DFT results

Formula, Symmetry, Case, Theory, Remark, ¹⁸⁹Os HFC constant a_iso [MHz]
diamond cubic Si, Fd3̄m, "Osᵢ defect, charge -1, spin 1/2, about D2d symmetry, nucleus: Os with 10 Si at 2.46 to 2.71 Å, part of the defect and with the most spin", PBEsol on HSE06 geometries, "transition-metal guests' couplings missed their lab check; much of the isotropic part may be the PAW potential's error; the PAW potential made test molecules' isotropic parts too large; the orbital term is left out, and may be large; the isotropic part lacks core polarization", -47.6
InGaZnO4, P2/m, "Os on Ga's site, Ga and Zn ordered in rows, charge +3, spin 1, about Cs symmetry, nucleus: Os with 5 O at 1.76 to 2.06 Å, part of the defect and with the most spin", HSE06, "transition-metal guests' couplings missed their lab check; much of the isotropic part may be the PAW potential's error; the PAW potential made test molecules' isotropic parts too large; the orbital term is left out, and may be large; the isotropic part lacks core polarization; in a test radical the isotropic part was over 25% off the all-electron value", -304